Simulation summary

Q: What does HSE06 give for a defect pair of a substitutional carbon impurity at the oxygen site and a substitutional niobium impurity at the hafnium site in monoclinic hafnium(IV) oxide (P21/c) (charge -2, spin 1/2, on the O site with 4 Hf at a mean 2.20 Å, about C1 symmetry, nucleus: O with 2 Hf at 2.03 to 2.09 Å and 1 Nb at 2.10 Å, 2.1 Å from the atom with the most spin) (remark: the sign means little, as η is near 1)?
A: The quadrupole coupling eQVzz/h of ¹⁷O is -1.51 MHz and the field-gradient asymmetry η is 0.92.

Q: What does r²SCAN on HSE06 geometries give for a defect pair of a substitutional yttrium impurity at the zirconium site and a vacant oxygen site in monoclinic zirconium(IV) oxide (charge 0, spin 1/2, on the O site with 3 Zr at a mean 2.09 Å, about C1 symmetry, nucleus: O with 3 Zr at 2.11 to 2.30 Å and 1 Y at 2.29 Å, 4.52 Å from the atom with the most spin)?
A: The quadrupole coupling eQVzz/h of ¹⁷O is 1.48 MHz and the net spin on the atom (in its Voronoi cell) is 0.045 electrons.